We ran HSE06 on Ag incorporated on the Au sublattice (AgAu) (7-fold site) in YScAu2Ge2 in P3m1, No. 156 (1 out of 8) (remark: doubtful: the average over energy may be far from the value at the Fermi level itself, and can even change the other way) and found that its density of states within about 0.4 eV of the Fermi level is 0.274 states/eV per atom.